## skutterudite Co2Ge3Te3 in R-3
r²SCAN results
n-type DOS effective mass: 5.9 mₑ
conduction-band effective DOS at 300 K: 3.6e+20 cm^-3
energy separation to the next conduction band: 0.00 eV
mh*: 0.23 mₑ
hole DOS effective mass: 0.21 mₑ
valence-band effective DOS at 300 K: 2.5e+18 cm^-3

## orthorhombic lithium tetrahydroborate
r²SCAN results
n-type DOS effective mass: 2.3 mₑ
conduction-band effective DOS at 300 K: 8.5e+19 cm^-3
energy separation to the next conduction band: 0.00 eV
mh*: 2.6 mₑ
hole DOS effective mass: 3.0 mₑ
valence-band effective DOS at 300 K: 1.3e+20 cm^-3

## In4AsP3 in P-43m
r2SCAN+rVV10 results
n-type DOS effective mass: 0.062 mₑ
conduction-band effective DOS at 300 K: 3.9e+17 cm^-3
energy separation to the next conduction band: 0.81 eV
mh*: 0.46 mₑ
hole DOS effective mass: 1.4 mₑ
valence-band effective DOS at 300 K: 4.3e+19 cm^-3

## Na6MnS4 in P63mc
r²SCAN results
n-type DOS effective mass: 0.36 mₑ
conduction-band effective DOS at 300 K: 5.4e+18 cm^-3
CB1–CB2 separation within the CBM spin channel: 0.75 eV
mh*: 8.4 mₑ
hole DOS effective mass: 7.5 mₑ
valence-band effective DOS at 300 K: 5.1e+20 cm^-3

## barium niobium sulfide (Ba6Nb5S17) in P1
r2SCAN+rVV10 results
n-type DOS effective mass: 3.2 mₑ
conduction-band effective DOS at 300 K: 1.4e+20 cm^-3
CB1–CB2 separation within the CBM spin channel: 0.03 eV
mh*: 1.9 mₑ
hole DOS effective mass: 2.6 mₑ
valence-band effective DOS at 300 K: 1.1e+20 cm^-3

## C12H15N3O in P-1
r2SCAN+rVV10 results
n-type DOS effective mass: 6.3 mₑ
conduction-band effective DOS at 300 K: 4e+20 cm^-3
energy separation to the next conduction band: 0.15 eV
mh*: 4.5 mₑ
hole DOS effective mass: 3.8 mₑ
valence-band effective DOS at 300 K: 1.9e+20 cm^-3

## magnesium nickel fluoride (MgNiF6) in R-3m
r2SCAN+U+rVV10 results
n-type DOS effective mass: 5.7 mₑ
conduction-band effective DOS at 300 K: 3.4e+20 cm^-3
energy separation to the next conduction band: 0.00 eV
mh*: 9.9 mₑ
hole DOS effective mass: 8.3 mₑ
valence-band effective DOS at 300 K: 6e+20 cm^-3

## GdI2Br in C2/m
r2SCAN+rVV10 results
n-type DOS effective mass: 40 mₑ
conduction-band effective DOS at 300 K: 6.4e+21 cm^-3
CB1–CB2 separation within the CBM spin channel: 0.01 eV
mh*: 1.2 mₑ
in-plane hole effective mass m*h,∥: 1.5 mₑ
hole DOS effective mass: 1.3 mₑ

## rubidium vanadium bromide (Rb3VBr7) in Cm
r2SCAN+U+rVV10 results
n-type DOS effective mass: 1.9 mₑ
conduction-band effective DOS at 300 K: 6.6e+19 cm^-3
CB1–CB2 separation within the CBM spin channel: 0.03 eV
E_CBM(opposite spin) − E_CBM: 1.13 eV
mh*: 3.1 mₑ
hole DOS effective mass: 2.8 mₑ

## paratellurite (tellurium dioxide)
r²SCAN results
n-type DOS effective mass: 2.7 mₑ
conduction-band effective DOS at 300 K: 1.1e+20 cm^-3
energy separation to the next conduction band: 0.71 eV
mh*: 2.4 mₑ
hole DOS effective mass: 6.8 mₑ
valence-band effective DOS at 300 K: 4.4e+20 cm^-3

## cesium calcium uranium oxide (Cs4CaU3O12) in Im-3m
r²SCAN results
n-type DOS effective mass: 28 mₑ
conduction-band effective DOS at 300 K: 3.8e+21 cm^-3
energy separation to the next conduction band: 0.00 eV
mh*: 2.2 mₑ
hole DOS effective mass: 3.9 mₑ
valence-band effective DOS at 300 K: 1.9e+20 cm^-3

## GaK2SbBr6 in R3
r2SCAN+rVV10 results
n-type DOS effective mass: 1.1 mₑ
conduction-band effective DOS at 300 K: 2.9e+19 cm^-3
energy separation to the next conduction band: 0.00 eV
mh*: 0.17 mₑ
hole DOS effective mass: 0.16 mₑ
valence-band effective DOS at 300 K: 1.6e+18 cm^-3

## intermetallic Hf2CoRhBi2 in Pm
r²SCAN results
n-type DOS effective mass: 1.5 mₑ
conduction-band effective DOS at 300 K: 4.7e+19 cm^-3
energy separation to the next conduction band: 0.02 eV
mh*: 0.61 mₑ
hole DOS effective mass: 0.96 mₑ
valence-band effective DOS at 300 K: 2.4e+19 cm^-3

## La6TeO12 in R-3
r²SCAN results
n-type DOS effective mass: 1.2 mₑ
conduction-band effective DOS at 300 K: 3.3e+19 cm^-3
energy separation to the next conduction band: 1.09 eV
mh*: 5.6 mₑ
hole DOS effective mass: 15 mₑ
valence-band effective DOS at 300 K: 1.5e+21 cm^-3

## lithium nickel palladium oxide (Li2Ni2PdO6) in C2/m
r2SCAN+U results
n-type DOS effective mass: 3.6 mₑ
conduction-band effective DOS at 300 K: 1.7e+20 cm^-3
CB1–CB2 separation within the CBM spin channel: 0.35 eV
mh*: 3.6 mₑ
hole DOS effective mass: 6.5 mₑ
valence-band effective DOS at 300 K: 4.2e+20 cm^-3

## SrSiF in R-3m
r²SCAN results
n-type DOS effective mass: 1.3 mₑ
conduction-band effective DOS at 300 K: 3.8e+19 cm^-3
energy separation to the next conduction band: 1.56 eV
mh*: 1.3 mₑ
hole DOS effective mass: 3.5 mₑ
valence-band effective DOS at 300 K: 1.6e+20 cm^-3

## barium platinum sulfide (BaPt2S3) in P4_12_12
r²SCAN results
n-type DOS effective mass: 4.4 mₑ
conduction-band effective DOS at 300 K: 2.3e+20 cm^-3
energy separation to the next conduction band: 0.00 eV
mh*: 1.3 mₑ
hole DOS effective mass: 1.2 mₑ
valence-band effective DOS at 300 K: 3.3e+19 cm^-3

## C34H26 in P-1
r2SCAN+rVV10 results
n-type DOS effective mass: 4.6 mₑ
conduction-band effective DOS at 300 K: 2.5e+20 cm^-3
energy separation to the next conduction band: 0.81 eV
mh*: 1.1 mₑ
hole DOS effective mass: 2.4 mₑ
valence-band effective DOS at 300 K: 9.3e+19 cm^-3

## Fe3Ba4S6F4 in Pnma
r²SCAN results
n-type DOS effective mass: 14 mₑ
conduction-band effective DOS at 300 K: 1.3e+21 cm^-3
CB1–CB2 separation within the CBM spin channel: 0.00 eV
mh*: 4.3 mₑ
hole DOS effective mass: 6.1 mₑ
valence-band effective DOS at 300 K: 3.8e+20 cm^-3

## TcRbHCl6 in P1
r2SCAN+rVV10 results
n-type DOS effective mass: 10 mₑ
conduction-band effective DOS at 300 K: 8.2e+20 cm^-3
CB1–CB2 separation within the CBM spin channel: 0.07 eV
mh*: 5.5 mₑ
hole DOS effective mass: 5.1 mₑ
valence-band effective DOS at 300 K: 2.9e+20 cm^-3

## TlBiNiCl6 in P312
r2SCAN+U+rVV10 results
n-type DOS effective mass: 9.8 mₑ
conduction-band effective DOS at 300 K: 7.7e+20 cm^-3
CB1–CB2 separation within the CBM spin channel: 0.00 eV
mh*: 2.5 mₑ
hole DOS effective mass: 2.4 mₑ
valence-band effective DOS at 300 K: 9.5e+19 cm^-3

## C17H20O3 in P-1
r2SCAN+rVV10 results
n-type DOS effective mass: 9.5 mₑ
conduction-band effective DOS at 300 K: 7.3e+20 cm^-3
energy separation to the next conduction band: 0.02 eV
hole DOS effective mass: 23 mₑ
valence-band effective DOS at 300 K: 2.8e+21 cm^-3
VB1–VB2 splitting: 0.00 eV

## potassium zinc tin germanide (K4Zn2SnGe) in Amm2
r²SCAN results
n-type DOS effective mass: 1.1 mₑ
conduction-band effective DOS at 300 K: 2.7e+19 cm^-3
energy separation to the next conduction band: 0.49 eV
mh*: 1.0 mₑ
hole DOS effective mass: 1.1 mₑ
valence-band effective DOS at 300 K: 2.9e+19 cm^-3

## Cu4La4O4Se3S in P4mm
r²SCAN results
n-type DOS effective mass: 0.80 mₑ
conduction-band effective DOS at 300 K: 1.8e+19 cm^-3
energy separation to the next conduction band: 0.25 eV
mh*: 0.95 mₑ
hole DOS effective mass: 2.1 mₑ
valence-band effective DOS at 300 K: 7.8e+19 cm^-3

## Ca2ScTaO6 in P21/c
r²SCAN results
n-type DOS effective mass: 0.97 mₑ
conduction-band effective DOS at 300 K: 2.4e+19 cm^-3
energy separation to the next conduction band: 0.06 eV
mh*: 3.8 mₑ
hole DOS effective mass: 5.8 mₑ
valence-band effective DOS at 300 K: 3.5e+20 cm^-3

## WInOF2 in P4/mmm
r2SCAN+U results
n-type DOS effective mass: 0.42 mₑ
conduction-band effective DOS at 300 K: 6.8e+18 cm^-3
CB1–CB2 separation within the CBM spin channel: 2.60 eV
mh*: 2.0 mₑ
hole DOS effective mass: 5.6 mₑ
valence-band effective DOS at 300 K: 3.3e+20 cm^-3

## francium iron sulfide (FrFeS2) in C2/c
r2SCAN+rVV10 results
n-type DOS effective mass: 5.4 mₑ
conduction-band effective DOS at 300 K: 3.2e+20 cm^-3
CB1–CB2 separation within the CBM spin channel: 0.05 eV
mh*: 1.5 mₑ
hole DOS effective mass: 2.1 mₑ
valence-band effective DOS at 300 K: 7.8e+19 cm^-3

## calcium palladium arsenide (Ca3PdAs2) in Pnma
r²SCAN results
n-type DOS effective mass: 1.3 mₑ
conduction-band effective DOS at 300 K: 3.8e+19 cm^-3
energy separation to the next conduction band: 0.00 eV
mh*: 0.49 mₑ
hole DOS effective mass: 2.0 mₑ
valence-band effective DOS at 300 K: 6.8e+19 cm^-3

## Li2CeYTe4 in P2/m
r2SCAN+rVV10 results
n-type DOS effective mass: 0.79 mₑ
conduction-band effective DOS at 300 K: 1.8e+19 cm^-3
CB1–CB2 separation within the CBM spin channel: 0.02 eV
hole DOS effective mass: 28 mₑ
valence-band effective DOS at 300 K: 3.6e+21 cm^-3
E(VB) − E(VB−1) in the spin channel of the valence-band maximum: 0.64 eV

## potassium protactinium tungsten oxide (KPaWO6) in Imma
r²SCAN results
n-type DOS effective mass: 2.5 mₑ
conduction-band effective DOS at 300 K: 9.8e+19 cm^-3
energy separation to the next conduction band: 0.04 eV
mh*: 2.8 mₑ
hole DOS effective mass: 3.0 mₑ
valence-band effective DOS at 300 K: 1.3e+20 cm^-3

## cadmium aluminum iodide (CdAl2I8) in C2/m
r2SCAN+rVV10 results
n-type DOS effective mass: 1.4 mₑ
conduction-band effective DOS at 300 K: 4.2e+19 cm^-3
energy separation to the next conduction band: 0.58 eV
mh*: 2.0 mₑ
hole DOS effective mass: 3.6 mₑ
valence-band effective DOS at 300 K: 1.7e+20 cm^-3

## C6H10Br4FeN2 in P21/m
r2SCAN+rVV10 results
n-type DOS effective mass: 6.8 mₑ
conduction-band effective DOS at 300 K: 4.5e+20 cm^-3
CB1–CB2 separation within the CBM spin channel: 0.00 eV
mh*: 23 mₑ
hole DOS effective mass: 12 mₑ
valence-band effective DOS at 300 K: 1e+21 cm^-3